trigonal Y3IrAg2 [P-3m1] | LDA | electronic DOS in a window of about ±0.2 eV centered on the Fermi energy 0.660 states/eV per atom
anti-NiAs-type niobium nitride, -0.8% uniaxial strain along [0001] | HSE12 (remark: without LO-TO splitting) | top zone-centre optical mode 716 1/cm
cubic Rb2NaScCl6 [Fm-3m] | PET-OMat-S+D3(BJ) (machine-learned potential) | V/N 27.7 Å³/atom
orthorhombic HfNbNi [Ima2] | r²SCAN | resistivity ρ at 300 K 63.9 μΩ-cm
Ca2TaO3 [C2/m], on the lattice of Ca2VO3 | PBEsol | average nearest-neighbor distance ⟨d_NN⟩ 2.253 Å | mean bond length between the Ta site and its 6 nearest neighbours 2.211 Å
wurtzite-derived Mg2PN3, +1% biaxial strain in the (100) plane | PBEsol | strain energy per atom 1.883 meV per atom | average in-plane normal stress (+ tensile, − compressive) 2.779 GPa
trigonal CaZn7O8 [P3m1] | SevenNet-l3i5 (machine-learned potential) | G_VRH 33.14 GPa | E_VRH 90.97 GPa | single-crystal elastic constant C11 166.6 GPa | single-crystal elastic constant C12 103.7 GPa | single-crystal elastic constant C13 91.42 GPa | single-crystal elastic constant C33 165.7 GPa
tetragonal LaCu2Zn2 [I4/mmm], +1% biaxial strain in the (110) plane | AM05 | electronic DOS in a window of about ±0.2 eV centered on the Fermi energy 0.645 states/eV per atom | strain energy per atom 0.592 meV per atom | average in-plane normal stress (+ tensile, − compressive) 0.505 GPa
cubic ScNi4Au [F-43m] | r²SCAN | lattice constant a 6.755 Å | D_calc 10.27 g cm⁻³ | average nearest-neighbor distance ⟨d_NN⟩ 2.521 Å | shortest bond length from Au to its first coordination sphere 2.800 Å | longest Au bond length in the first coordination shell 2.925 Å; vs observed: a = 6.828 Å (MgSnCu4 type, X-ray powder diffraction)
cubic MgPdCuGe [F-43m] | LDA | electronic DOS in a window of about ±0.2 eV centered on the Fermi energy 0.276 states/eV per atom | Fermi velocity averaged over the Fermi surface 9.019 10⁵ m/s
tetragonal Pd2HgCu3 [P4/mmm] | optB86b-vdW | electronic DOS in a window of about ±0.2 eV centered on the Fermi energy 0.292 states/eV per atom
orthorhombic ordered CaMgSi0.5Ge0.5 [Pmc2_1] | r²SCAN | V/N 22.9 Å³/atom